First-principles data

Task: estimate the r2SCAN result for Ba2AuZn3Al4 (P-4m2).
Answer: reflectance (450 nm) 52 %, reflectance (550 nm) 56 %, reflectance (633 nm) 55 % and reflectance (650 nm) 55 %

Task: estimate the r2SCAN result for Ca6Au5Ge (Cmmm).
Answer: reflectance (450 nm) 43 %, reflectance (550 nm) 61 %, reflectance (633 nm) 72 % and reflectance (650 nm) 74 %

Task: estimate the r2SCAN result for HfTiCoRh (F-43m).
Answer: reflectance (450 nm) 45 %, reflectance (550 nm) 45 %, reflectance (633 nm) 49 % and reflectance (650 nm) 48 %

Q: What does r2SCAN give for Mg8Au2Al (Imm2)?
A: The reflectance (450 nm) is 75 %, the reflectance (550 nm) is 75 %, the reflectance (633 nm) is 70 % and the reflectance (650 nm) is 70 %.

Q: What does r2SCAN give for Sc4PtAu3 (Pmmm)?
A: The reflectance (450 nm) is 23 %, the reflectance (550 nm) is 34 %, the reflectance (633 nm) is 54 % and the reflectance (650 nm) is 57 %.

Q: What does r2SCAN give for NiCuAs (P4/nmm)?
A: The reflectance (450 nm) is 43 %, the reflectance (550 nm) is 48 %, the reflectance (633 nm) is 54 % and the reflectance (650 nm) is 54 %.

Task: estimate the r2SCAN result for Ti3Rh2Zn3 (P-62m).
Answer: reflectance (450 nm) 51 %, reflectance (550 nm) 55 %, reflectance (633 nm) 61 % and reflectance (650 nm) 60 %

Q: What does r2SCAN give for MgGaSb (Pnma)?
A: The reflectance (450 nm) is 64 %, the reflectance (550 nm) is 66 %, the reflectance (633 nm) is 63 % and the reflectance (650 nm) is 62 %.

Q: What does r2SCAN give for MgAgCd2 (Pmmn)?
A: The reflectance (450 nm) is 80 %, the reflectance (550 nm) is 78 %, the reflectance (633 nm) is 75 % and the reflectance (650 nm) is 73 %.

Q: What does r2SCAN give for Ca2Au3ZnAl4 (P-4m2)?
A: The reflectance (450 nm) is 59 %, the reflectance (550 nm) is 63 %, the reflectance (633 nm) is 68 % and the reflectance (650 nm) is 69 %.

Task: estimate the r2SCAN result for PrAgAs2 (Pnma).
Answer: reflectance (450 nm) 48 %, reflectance (550 nm) 45 %, reflectance (633 nm) 46 % and reflectance (650 nm) 45 %

Task: estimate the r2SCAN result for Co3Pt (Pmmm).
Answer: reflectance (450 nm) 61 %, reflectance (550 nm) 65 %, reflectance (633 nm) 66 % and reflectance (650 nm) 66 %

Q: What does r2SCAN+U give for quadruple perovskite CaCu3Fe4O12 (Im-3)?
A: The reflectance (450 nm) is 28 %, the reflectance (550 nm) is 25 %, the reflectance (633 nm) is 29 % and the reflectance (650 nm) is 29 %.

Task: estimate the r2SCAN result for LaPd3Rh4O12 (Im-3).
Answer: reflectance (450 nm) 40 %, reflectance (550 nm) 35 %, reflectance (633 nm) 34 % and reflectance (650 nm) 34 %

Q: What does r2SCAN give for Fe2Si (Cmcm)?
A: The reflectance (450 nm) is 47 %, the reflectance (550 nm) is 49 %, the reflectance (633 nm) is 52 % and the reflectance (650 nm) is 52 %.

Q: What does r2SCAN give for Ti2CuAl3 (R-3m)?
A: The reflectance (450 nm) is 48 %, the reflectance (550 nm) is 53 %, the reflectance (633 nm) is 54 % and the reflectance (650 nm) is 55 %.

Task: estimate the r2SCAN result for Sr2Au3Ga4Bi (P-4m2).
Answer: reflectance (450 nm) 55 %, reflectance (550 nm) 56 %, reflectance (633 nm) 61 % and reflectance (650 nm) 61 %

Task: estimate the r2SCAN result for CaAg7Ga5 (Imm2).
Answer: reflectance (450 nm) 69 %, reflectance (550 nm) 75 %, reflectance (633 nm) 74 % and reflectance (650 nm) 74 %

Task: estimate the r2SCAN result for CaCuP (P-6m2).
Answer: reflectance (450 nm) 45 %, reflectance (550 nm) 40 %, reflectance (633 nm) 37 % and reflectance (650 nm) 36 %

Task: estimate the r2SCAN result for Hf2Ti (Pnma).
Answer: reflectance (450 nm) 57 %, reflectance (550 nm) 60 %, reflectance (633 nm) 59 % and reflectance (650 nm) 59 %

Q: What does r2SCAN give for Nb14MoZn (P4/mmm)?
A: The reflectance (450 nm) is 56 %, the reflectance (550 nm) is 63 %, the reflectance (633 nm) is 69 % and the reflectance (650 nm) is 69 %.

Q: What does r2SCAN+rVV10 give for KIrCl6 (F-43m)?
A: The reflectance (450 nm) is 10 %, the reflectance (550 nm) is 5 %, the reflectance (633 nm) is 5 % and the reflectance (650 nm) is 5 %.

Task: estimate the r2SCAN result for Y2Rh2Zn (C2/c).
Answer: reflectance (450 nm) 51 %, reflectance (550 nm) 50 %, reflectance (633 nm) 51 % and reflectance (650 nm) 51 %

Task: estimate the r2SCAN result for PtIn3Ga3Ge2 (P-62m).
Answer: reflectance (450 nm) 78 %, reflectance (550 nm) 78 %, reflectance (633 nm) 76 % and reflectance (650 nm) 76 %